amorphous InGaO_x (In/Ga = 2/1), O atom (bonded to 1 In and 3 Ga; to 3 Ga without the defect; 3.64 Å from the defect) at an O vacancy holding one H (charge -1; as H on metal; the missing O was bonded to 2 In and 2 Ga; nearest metals In at 1.6 Å, In at 2.0 Å, Ga at 2.2 Å, Ga at 3.0 Å and Ga at 3.3 Å); DFT-r2SCAN (remark: not checked against measurements; a learned potential made the glass; it may ionize in a larger cell; metals trap two of the electrons, and in HSE06 such forms are almost never as stable as charge +1; includes a lasting rearrangement of the glass; without the cell's charged background, about 0.2 eV higher per unit of positive charge; with the core hole its sign may differ); initial-state O 1s core-level shift (CLS) from the mean O binding energy in the defect-free film: 0.67 eV; initial-state O 1s core-level shift (CLS) from the same atom's binding energy in the pristine structure: 0.00 eV
OH-terminated amorphous InGaZnO$_4$ (6.9 OH nm⁻²), band of the bend of OH bonded to Ga (the lower in wavenumber of 2 such; one mode per cell) at the reacting site after the step O-ZrCl3* + H2O → O-ZrCl2(OH)* + HCl (earlier: ZrCl4 binds at O-H and loses Cl as HCl), simulation cell of 1.2 nm²; DFT-PBEsol (remark: not checked against measurements; one small patch, and a learned potential made the glass; other bonds also changed, which the equation doesn't show; the product may have lower forms); I$_{IR}$ per cell (E ⊥ surface): 15 km/mol
periclase (magnesium monoxide), Mg-site Ni, most stable configuration of each charge state; DFT-HSE06 (remark: not checked against measurements); relaxation volume for q = +1, E$_F$ at the VBM: -2.0 Å^3; relaxation volume in charge state +1 with the Fermi level at the conduction band minimum: 8.4 Å^3
HfO2 [Pca21], W on Hf's site, charge -3, spin 1/2, about C1 symmetry; r2SCAN on HSE06 geometries (remark: the electron may be partly the host's own); summed spin population Σρ(Hf): 0.00 electrons; summed spin population Σρ(O): 0.19 electrons; summed spin population Σρ(W): 0.81 electrons